{"formula": "NaAlSe2", "sg": "I-42d", "case": "+1.6% uniaxial strain along [110]", "xc": "PBEsol", "hole conductivity effective mass (directional harmonic mean) [m_0]": 0.548, "strain energy per atom [meV/atom]": 0.011, "uniaxial stress (tension positive) [GPa]": -0.002}
{"formula": "tetragonal AlSi4Mo5", "sg": "P4/mmm", "xc": "OFR2", "electronic DOS in a window of about ±0.2 eV centered on the Fermi energy [states/eV per atom]": 1.125}
{"formula": "cubic CaSnF6", "sg": "Fm-3m", "xc": "OFR2", "formation energy [eV per atom]": -3.02}
{"formula": "CdMg3Zn4Se8", "sg": "P3m1", "xc": "r2SCAN", "V/N [Å3/atom]": 24.8}
{"formula": "rhombohedral H6FeO3F3", "sg": "R3m", "xc": "PET-OMat-S (machine-learned potential)", "remark": "not the ground state; doubtful: it relaxed to a cell whose proportions differ from the given one's by over 8%", "Hill shear modulus [GPa]": 6.45, "E_Hill [GPa]": 18.14, "C11 [GPa]": 57.82, "C12 [GPa]": 37.26, "C13 [GPa]": 30.84, "C33 [GPa]": 26.99}
{"formula": "cubic Mo3Fe", "sg": "Pm-3n", "xc": "HSE06", "min. optical phonon freq. at Γ (imag. as negative) [1/cm]": 135.3}
{"formula": "orthorhombic Nb2Cr2CN2", "sg": "Imm2", "xc": "HISS", "net spin moment [Bohr magnetons per atom]": 0.60}
{"formula": "tetragonal BaLi2HfSe4", "sg": "I-42m", "xc": "HSE06", "calculated bandgap [eV]": 3.26}
{"formula": "tetragonal SnGe2SeTe2", "sg": "I4/mmm", "xc": "vdW-DF-cx", "remark": "doubtful: the gap is so narrow that the bands may be crossed or inverted", "calculated bandgap [eV]": 0.08}
{"formula": "rhombohedral potassium hexafluoroaluminate", "sg": "R-3", "xc": "DSH", "calculated bandgap [eV]": 13.08}
{"formula": "orthorhombic Pd2Ni", "sg": "Pnma", "case": "ferromagnetic configuration", "xc": "PBEsol", "V/N [Å3/atom]": 13.3}
{"formula": "orthorhombic InAlPAs", "sg": "Pmm2", "xc": "LDA", "remark": "without LO-TO splitting", "highest-frequency Γ mode without LO–TO splitting [1/cm]": 413}
{"formula": "tetragonal CuPN2", "sg": "I-42d", "case": "biaxial ε_∥ = +1.6%, (100) plane", "xc": "PET-OMat-S (machine-learned potential)", "strain energy per atom [meV/atom]": 4.627, "mean in-plane stress σ_∥ (positive = tensile) [GPa]": 4.634}
{"formula": "monoclinic zinc metavanadate", "sg": "C2", "case": "-2% [100] uniaxial strain", "xc": "PET-OMat-S (machine-learned potential)", "strain energy per atom [meV/atom]": 0.851, "uniaxial stress (tension positive) [GPa]": -0.802}
{"formula": "orthorhombic SrCu2O3", "sg": "Cmmm", "xc": "LDA", "electronic DOS in a window of about ±0.2 eV centered on the Fermi energy [states/eV per atom]": 0.306}
{"formula": "rhombohedral Ta3IrNi3Si5", "sg": "R3m", "xc": "r2SCAN", "remark": "doubtful: it includes the strain energy of another functional's geometry", "formation energy [eV per atom]": -0.33}
{"formula": "monoclinic Lu2Si2Se7", "sg": "C2/m", "xc": "BLYP+D3", "V/N [Å3/atom]": 28.2}
{"formula": "cubic hafnium diselenide", "sg": "Pa-3", "xc": "PET-OMat-S (machine-learned potential)", "remark": "doubtful: it includes the strain energy of another functional's geometry", "formation energy [eV per atom]": -1.03}
{"formula": "monoclinic HfWO5", "sg": "C2/m", "case": "+0.5% [001] uniaxial strain", "xc": "PBEsol", "hole conductivity effective mass (directional harmonic mean) [m_0]": 2.174, "strain energy per atom [meV/atom]": 0.135, "uniaxial stress (tension positive) [GPa]": 0.697}
{"formula": "tetragonal perovskite strontium hafnate", "case": "+0.75% [110] uniaxial strain", "xc": "HSE06", "calculated bandgap [eV]": 5.61, "expt.": "unstrained SrHfO3 (cubic perovskite, Pm-3m): band gap = 6.1 eV"}
{"formula": "trigonal Ti2N2S", "sg": "P-3m1", "xc": "PBEsol", "electronic DOS in a window of about ±0.2 eV centered on the Fermi energy [states/eV per atom]": 0.058, "Hill shear modulus [GPa]": 85.83, "E_Hill [GPa]": 222.6, "C11 [GPa]": 295.4, "C12 [GPa]": 154.7, "C13 [GPa]": 113.1}
{"formula": "tetragonal CrMn2AuN", "sg": "P4/mmm", "xc": "PET-OMat-S (machine-learned potential)", "V/N [Å3/atom]": 12.5}
{"formula": "orthorhombic HgSbTe2", "sg": "Amm2", "xc": "WC", "electronic DOS in a window of about ±0.2 eV centered on the Fermi energy [states/eV per atom]": 0.436, "⟨v_F⟩ [10⁵ m/s]": 7.802}
{"formula": "YGaGe", "sg": "P63/mmc", "xc": "r2SCAN", "formation energy [eV per atom]": -0.69}